Q: What does r2SCAN on HSE06 geometries give for a carbon monovacancy complexed with substitutional vanadium on the silicon site in 4H-silicon carbide [No. 186] (4H polytype, charge +2, spin 1/2, on the hexagonal site of C and the quasi-cubic site of Si, about Cs symmetry, nucleus: C with 4 Si at 1.86 to 1.97 Å, 2.85 Å from the atom with the most spin) (remark: in a test radical the isotropic part was over 25% off the all-electron value)?
A: The isotropic ¹³C hyperfine coupling a is 17.0 MHz and the axial ¹³C hyperfine coupling b (A∥ = a + 2b) is 3.31 MHz.

Task: estimate the DD-PBE0 on HSE06 geometries result for a substitutional lithium dopant in diamond (carbon) (charge +1, spin 1, about C3v symmetry, nucleus: C with 4 C at 1.54 to 1.57 Å, 4.45 Å from the atom with the most spin, mean of 3 alike) (remark: may be spin-contaminated).
Answer: isotropic ¹³C hyperfine coupling a -6.50 MHz, axial ¹³C hyperfine coupling b (A∥ = a + 2b) -1.46 MHz and net spin on the atom (in its Voronoi cell) -0.022 electrons